First-principles data

- LiMgMn2Te4 (I-4): DFT (PBE) net spin moment 1.12 μB per atom
- NbS2Cl2 (C2/m, monoclinic): r2SCAN meta-GGA net spin moment 0.00 μB per atom
- CsCrCl3 (cesium chromium chloride) (Pm-3m, cubic): r2SCAN meta-GGA net spin moment 0.80 μB per atom
- Ti6Hg2B (titanium mercury boride) (P-3m1, trigonal): r2SCAN meta-GGA net spin moment 0.60 μB per atom
- intermetallic FeCo7 (Fm-3m, cubic): r2SCAN meta-GGA net spin moment 1.94 μB per atom
- Sr2CuNiO4 (P42/mcm): r2SCAN meta-GGA net spin moment 0.00 μB per atom
- YNiO3 (yttrium nickel oxide) (Pm-3m, cubic): PBE+U net spin moment 0.20 μB per atom
- CrRuF7 (chromium ruthenium fluoride) (P21/m, monoclinic): r2SCAN+U net spin moment 0.00 μB per atom
- intermetallic HfCo3Be2 (P6/mmm, hexagonal): r2SCAN meta-GGA (remark: the magnetic order is undecided) net spin moment 0.00 μB per atom
- intermetallic LuIr3 (R-3m, rhombohedral): DFT (PBE) net spin moment 0.00 μB per atom
- Li11Co6O16(O2) (P1, triclinic): r2SCAN+U (remark: the magnetic order is undecided) net spin moment 0.00 μB per atom
- intermetallic Ti2VMo (F-43m, cubic): DFT (PBE) net spin moment 0.00 μB per atom
- L12 TiPt3 (Pm-3m): DFT (PBE) net spin moment 0.00 μB per atom
- HfVF6 (hafnium vanadium fluoride) (Fm-3m, cubic): r2SCAN+rVV10 net spin moment 0.00 μB per atom
- intermetallic CePa (I41/amd, tetragonal): r2SCAN meta-GGA net spin moment 0.00 μB per atom
- Ba3Mo2O5I2 (I4/mmm, tetragonal): r2SCAN meta-GGA net spin moment 0.00 μB per atom
- K2FeH5 (potassium iron hydride) (Cm, monoclinic): r2SCAN meta-GGA net spin moment 0.00 μB per atom
- W2Mn3B5 (tungsten manganese boride) (Amm2, orthorhombic): r2SCAN meta-GGA (remark: the magnetic order is undecided) net spin moment 0.00 μB per atom
- Ni19O21 (nickel oxide) (Immm, orthorhombic): r2SCAN+U (remark: the magnetic order is undecided) net spin moment 0.00 μB per atom
- Nd2CrN3S (P4/nmm, tetragonal): r2SCAN meta-GGA (remark: 4f moments left out) net spin moment 0.00 μB per atom
- YbPdGa2 (Cmcm): r2SCAN meta-GGA net spin moment 0.00 μB per atom
- I (Cmce, orthorhombic): DFT (PBE) net spin moment 0.00 μB per atom
- ScMn2P2 (I4/mmm): r2SCAN meta-GGA net spin moment 0.90 μB per atom
- Ca2AgBiS4 (P2/c): r2SCAN meta-GGA net spin moment 0.00 μB per atom